First-principles data

LAK predicts that Ru on the Si site in chalcopyrite MgSiP2 (I-42d) (1-in-10 replacement) (remark: doubtful: it includes the strain energy of another functional's geometry) has an energy of substitution of 1.17 eV.